With r2SCAN meta-GGA, we obtain for orthorhombic ordered ScIn₁.₅Al₀.₅ (Cmmm, orthorhombic) a L* of 81, an a* coordinate in CIELAB color space of 0.00, a CIE 1976 b* coordinate of 1 and a colour coordinate C* (CIELAB) of 1.
With r2SCAN meta-GGA, we obtain for monoclinic Sn₃GaIn (P2₁/m, monoclinic) an average In Bader charge of 0.19 e, an average Ga Bader charge of -0.02 e and an average Sn Bader charge of -0.06 e.
Calculations on monoclinic CdLa₂Cl₈ (C2/m, monoclinic) with r2SCAN+rVV10 yield an average QTAIM atomic volume of La of 20.1 Å^3, an average QTAIM atomic volume of Cd of 16.2 Å^3 and an average QTAIM atomic volume of Cl of 29.4 Å^3.
Calculations on orthorhombic CoV₅ (Cmmm, orthorhombic) with r2SCAN meta-GGA yield a V/N of 13 Å3/atom.
Calculations on triclinic C₁₇H₁₆O₅ (P-1, triclinic) with r2SCAN+rVV10 shifted to the HSE06 gap yield a refractive index n (λ → ∞) of 1.94, an electronic dielectric constant of 3.76, a refractive index at 589 nm of 2.16, an optical anisotropy Δn in the long-wavelength limit of 0.748, a birefringence at a wavelength of 589 nm of 1.162 and a direct-transition absorption onset at α = 1 × 10⁴ cm⁻¹ of 2.85 eV.
With r2SCAN meta-GGA, we obtain for rhombohedral Ag₄Pt₂Pd (R-3m, rhombohedral) a ρλ figure of merit along the worst transport axis of 19.8 ×10⁻¹⁶ Ω m².
Calculations on monoclinic Ga₃Co₂La₃ (C2/m, monoclinic) with r2SCAN meta-GGA yield a bandwidth of hyperbolic dispersion of 0.00 eV and a mean imaginary part of the interband dielectric function from 800 to 2500 nm of 39.
Calculations on RhPdZn4 (C2/m) with r2SCAN meta-GGA yield a plasma frequency ωp of 6.66 eV, a root-mean-square Fermi velocity of 8.89 ×10⁵ m/s, a ρλ of 10.2 ×10⁻¹⁶ Ω m², a smallest intraband plasma frequency of 4.85 eV, a maximum plasma frequency of 7.71 eV and a product of resistivity and electron mean free path along the most favourable axis of 8.09 ×10⁻¹⁶ Ω m².
With r2SCAN meta-GGA, we obtain for cubic AuNi₄Lu (F-43m, cubic) a Lu atomic magnetic moment μ(Lu) of -0.06 Bohr magnetons and a Ni atomic magnetic moment μ(Ni) of 0.39 Bohr magnetons.
With r2SCAN meta-GGA, we obtain for tetragonal AlNi₇Sb₂As₂ (I4/mmm, tetragonal) an unscreened free-electron (Drude) plasma energy of 4.30 eV, a minimum unscreened plasma energy over polarizations of 1.99 eV, an energy of the lowest plasmon mode of 18.30 eV, a LSPR quality factor −ε′/ε″ (λ = 633 nm) of 0.45, an absorptance averaged over the solar spectrum in the opaque limit of 34 % and a luminous transmittance of a 10 nm thick film of 23 %.
Calculations on tetragonal InCu₂Hf₂ (P4/mbm, tetragonal) with r2SCAN meta-GGA yield a V/N of 17 Å3/atom.
Calculations on monoclinic Co₂YCsBr₈ (C2/m, monoclinic) with r2SCAN+U+rVV10 yield a Co–Br nearest-neighbor distance of 2.35 Å, an Y–Br nearest-neighbor distance of 2.77 Å and a Cs–Br nearest-neighbor distance of 3.62 Å.